Within r2SCAN+rVV10, BCl3 on clean β-Si3N4(10-10) (adsorbed without dissociation, 0.76/nm²) (remark: at best metastable, as a reacted form is lower in r2SCAN+rVV10; a bond of the surface opens) is found to have a net atoms-in-molecules (Bader) charge on the adsorbate of 0.02 e and a shift in the local vacuum level above the surface upon adsorption of -0.79 eV. the reaction CH2C(C)CH* → CH2CC* + CH* on Al-terminated D023-ZrAl3(110) was studied in rev-vdW-DF2 (remark: this method missed its lab check), where its reaction barrier measured from the adsorbed reactant equals 1.57 eV. an OH adlayer on the Al/Cu-terminated (101) surface of θ-CuAl2 (surface cell area 1.41 nm²) was studied in r2SCAN+rVV10//rev-vdW-DF2 (remark: not checked against measurements; the surface itself rearranges), where its adsorbate formation energy averaged over the layer, 8.5 nm⁻², with chemical potentials set by H2O(g) and H2(g) equals -1.43 eV. A Zn atom (bonded to 4 O at 1.93 to 2.06 Å) in amorphous In-Ga-Zn-O (In:Ga:Zn = 1:1:2) (quenched structure 7, no defects) was studied in r2SCAN with semicore states (remark: such values missed their lab check; a learned potential made the glass), where its C_Q (e²qQ/h) of ⁶⁷Zn equals 16.2 MHz. Within PW6B95-D3(BJ)//ωB97X-D3(BJ), the abstraction reaction Al(C2H5)3 + NH2 → Al(C2H4)(C2H5)2 + NH3 in the gas phase is found to have an enthalpy change of the reaction at 298 K of -96.1 kJ mol⁻¹. fluorinated α-Al2O3 (0001) surface with 15.3 bridging F/nm², after uptake of 4.4 HF/nm² (1.37 nm² surface cell) was studied in r2SCAN+rVV10 (remark: a rebuilt layer, which a real surface needn't reach), where its average Bader charge before modification on lifted surface Al bonded to 2 added F equals 2.62 e, its average Bader atomic charge after the modification, for lifted surface Al bonded to 2 of the added F equals 2.64 e, its mean length of the intact back bonds to F before the modification (lifted surface Al bonded to 2 F of the added atoms) equals 1.845 Å and its mean length of the intact back bonds to F after the modification (lifted surface Al bonded to 2 F of the added atoms) equals 1.835 Å. an isolated Ni adatom on Fe(100) was studied in RPBE (remark: the same calculation in r2SCAN+rVV10 missed its lab check on metal adatoms), where its adsorption energy relative to the free atom (negative = bound) equals -4.024 eV. Within r2SCAN on r2SCAN+rVV10 geometries, the reaction As-As + HF → As-F + H-As of one molecule with one As-As bond in amorphous-phase As2Se3 (lowest-lying among such bonds considered) (remark: the same calculation in r2SCAN+rVV10 missed its lab check on reaction energies; a learned potential made the glass) is found to have a reaction energy relative to the gas-phase molecule and the pristine glass (negative = exothermic) of 0.08 eV. The reaction O-H* + LaCp3 → O-La(C5H5)2* + CpH (first ligand exchange) on α-cristobalite SiO2(101) with 4.9 single silanols per nm² (1.63 nm² cell) was studied in HSE06-D3(BJ)//r2SCAN+rVV10 with a ωB97M-V cluster correction (remark: r2SCAN+rVV10 missed its lab check on barriers), where its activation energy from the adsorbed state equals 0.93 eV, its relative energy of the TS (separated reactants = 0) equals -0.80 eV and its backward activation energy from the adsorbed product complex equals 0.64 eV. The band of the rock of NH2 bonded to Si (4 modes per cell) at the reacting site before the step N-H* + HfCl4 → N-HfCl3* + HCl on NH2/H-terminated Si(100)-(2×1) (one of each per dimer, all NH2 on the same side of the dimer row) (cell area 1.2 nm²) was studied in rev-vdW-DF2 (remark: not checked against measurements), where its IR intensity per cell from the dynamic dipole normal to the surface equals 0.1 km/mol. Within HSE06 on r2SCAN geometries, cubic BN (F-43m) with Ge on 3.12% of the N sites (2.7×10²¹ cm⁻³) (periodic array of neutral dopants, at the undoped r2SCAN lattice, site symmetry 3m, no spin-orbit coupling) (remark: not checked against measurements; another form is close in energy, and other methods may prefer it) is found to have a theoretical mean energy of the lowest minority-spin Ge p level in the gap (above the valence band edge) of 2.11 eV, a theoretical bottom of the lowest minority-spin Ge p level in the gap (above the valence band edge) of 1.94 eV, a theoretical top of the lowest minority-spin Ge p level in the gap (above the valence band edge) of 2.40 eV, a filling of the lowest minority-spin Ge p level in the gap of 100 % and a share on Ge of the lowest minority-spin Ge p level in the gap of 35 %. the reaction Al(Me-amd)(CH3)2* → Al(Me-amd)(CH3)* + CH3* on Al-terminated Ni2Al3(10-11) (Me-amd: N,N'-dimethylacetamidinate) was studied in r2SCAN+rVV10//rev-vdW-DF2 (remark: the same calculation in rev-vdW-DF2 missed its lab check), where its reaction barrier measured from the adsorbed reactant equals 0.52 eV and its transition-state energy relative to the gas-phase reactant equals -1.90 eV.